Computed values

Calculations on strontium on the zinc site (Sr$_{\mathrm{Zn}}$) in indium gallium zinc oxide [#160] (ordered structural model, uncharged defects at 1 × 10²⁶ m⁻³, orientation-averaged) with HSE06 (partly with r2SCAN force constants) + T-matrix and Boltzmann transport (remark: the same calculation in r2SCAN missed its lab check; the real, disordered material conducts heat much less well) yield a lattice thermal conductivity (LTC) at T = 200 K of 25.6 W m⁻¹ K⁻¹, a lattice thermal conductivity (LTC) at T = 400 K of 12.7 W m⁻¹ K⁻¹ and a lattice thermal conductivity (LTC) at T = 600 K of 8.59 W m⁻¹ K⁻¹.
With HSE06 (partly with r2SCAN force constants) + T-matrix and Boltzmann transport, we obtain for Mn on In's site in zinc-blende InAs [F-43m] (charge -1, 5 unpaired electrons, no free-carrier scattering, 1e20 defects/cm³) (remark: the same calculation in r2SCAN missed its lab check on dopants that give free carriers; the defect's scattering is probably a little low; leaves out scattering by the defect's spin or reorientation; the change in the bonds probably reaches beyond the atoms calculated) a lattice thermal conductivity (LTC) at T = 200 K of 30.4 W m⁻¹ K⁻¹, a lattice thermal conductivity (LTC) at T = 400 K of 15.5 W m⁻¹ K⁻¹ and a lattice thermal conductivity (LTC) at T = 600 K of 9.98 W m⁻¹ K⁻¹.
Calculations on interstitial Ti in 4H-SiC [P63mc] (4H polytype, charge +2, 2 unpaired electrons, no free-carrier scattering, 1e20 defects/cm³, averaged over directions) with HSE06 (partly with r2SCAN force constants) + T-matrix and Boltzmann transport (remark: the same calculation in r2SCAN missed its lab check on dopants that give free carriers; the defect's scattering is probably a little low; leaves out scattering by the defect's spin or reorientation; from a small supercell, whose images affect the defect strongly) yield a lattice thermal conductivity (LTC) at T = 200 K of 399 W m⁻¹ K⁻¹, a lattice thermal conductivity (LTC) at T = 400 K of 167 W m⁻¹ K⁻¹ and a lattice thermal conductivity (LTC) at T = 600 K of 112 W m⁻¹ K⁻¹.
With r2SCAN + T-matrix and Boltzmann transport, we obtain for a copper-on-boron substitution in zincblende BP [No. 216] (N$_{defect}$ = 1e20 cm^-3, charge state -2, free-carrier scattering omitted) (remark: this method missed its lab check on dopants that give free carriers) a lattice thermal conductivity (LTC) at T = 200 K of 252 W m⁻¹ K⁻¹, a lattice thermal conductivity (LTC) at T = 400 K of 121 W m⁻¹ K⁻¹ and a lattice thermal conductivity (LTC) at T = 600 K of 86.6 W m⁻¹ K⁻¹.
Calculations on Cr on Ga's site in wurtzite GaN [P63mc] (neutral, 3 unpaired electrons, 1e20 defects/cm³, averaged over directions) with r2SCAN + T-matrix and Boltzmann transport (remark: this method missed its lab check; leaves out scattering by the defect's spin or reorientation) yield a lattice thermal conductivity (LTC) at T = 200 K of 172 W m⁻¹ K⁻¹, a lattice thermal conductivity (LTC) at T = 400 K of 103 W m⁻¹ K⁻¹ and a lattice thermal conductivity (LTC) at T = 600 K of 73.9 W m⁻¹ K⁻¹.
Calculations on a platinum interstitial (Pt$_{\mathrm{i}}$) in wurtzite aluminum nitride [#186] (direction-averaged, at a neutral defect density of 1e20 cm^-3) with HSE06 (partly with r2SCAN force constants) + T-matrix and Boltzmann transport (remark: the same calculation in r2SCAN missed its lab check) yield a lattice thermal conductivity (LTC) at T = 200 K of 88.3 W m⁻¹ K⁻¹, a lattice thermal conductivity (LTC) at T = 400 K of 68.0 W m⁻¹ K⁻¹ and a lattice thermal conductivity (LTC) at T = 600 K of 54.7 W m⁻¹ K⁻¹.
Calculations on silver on the germanium site (Ag$_{\mathrm{Ge}}$) in zinc blende Ge$_{0.5}$Si$_{0.5}$ [#216] (ordered approximant, net defect charge -1 e, 1×10²⁶ defects/m³, e-ph scattering omitted) with r2SCAN + T-matrix and Boltzmann transport (remark: this method missed its lab check on dopants that give free carriers; rough, as its electronic state depends on the k-points; the real, disordered material conducts heat much less well; sensitive to a small gap between the defect's levels) yield a lattice thermal conductivity (LTC) at T = 200 K of 40.6 W m⁻¹ K⁻¹, a lattice thermal conductivity (LTC) at T = 400 K of 25.7 W m⁻¹ K⁻¹ and a lattice thermal conductivity (LTC) at T = 600 K of 20.1 W m⁻¹ K⁻¹.
With HSE06 (partly with r2SCAN force constants) + T-matrix and Boltzmann transport, we obtain for a nitrogen interstitial (N$_{\mathrm{i}}$) in cubic indium phosphide [#216] (uncharged, spin moment 1 μ$_{B}$ per defect, 1e20 defects per cm³) (remark: the same calculation in r2SCAN missed its lab check; leaves out scattering by the defect's spin or reorientation; from a small supercell, whose images affect the defect strongly; rough, as an atom is too loosely held to be harmonic) a lattice thermal conductivity (LTC) at T = 200 K of 37.9 W m⁻¹ K⁻¹, a lattice thermal conductivity (LTC) at T = 400 K of 21.4 W m⁻¹ K⁻¹ and a lattice thermal conductivity (LTC) at T = 600 K of 15.0 W m⁻¹ K⁻¹.
With HSE06 (partly with r2SCAN force constants) + T-matrix and Boltzmann transport, we obtain for interstitial Fe in wurtzite InN [P63mc] (charge +2, 4 unpaired electrons, no free-carrier scattering, 1e20 defects/cm³, averaged over directions) (remark: the same calculation in r2SCAN missed its lab check on dopants that give free carriers; the defect's scattering is probably a little low; leaves out scattering by the defect's spin or reorientation) a lattice thermal conductivity (LTC) at T = 200 K of 80.8 W m⁻¹ K⁻¹, a lattice thermal conductivity (LTC) at T = 400 K of 43.5 W m⁻¹ K⁻¹ and a lattice thermal conductivity (LTC) at T = 600 K of 30.9 W m⁻¹ K⁻¹.
With HSE06 (partly with r2SCAN force constants) + T-matrix and Boltzmann transport, we obtain for Re on Mg's site in MgO [Fm-3m] (charge +2, 3 unpaired electrons, no free-carrier scattering, 1e20 defects/cm³) (remark: the same calculation in r2SCAN missed its lab check on dopants that give free carriers; the defect's scattering is probably a little low; leaves out scattering by the defect's spin or reorientation) a lattice thermal conductivity (LTC) at T = 200 K of 48.3 W m⁻¹ K⁻¹, a lattice thermal conductivity (LTC) at T = 400 K of 28.7 W m⁻¹ K⁻¹ and a lattice thermal conductivity (LTC) at T = 600 K of 19.6 W m⁻¹ K⁻¹.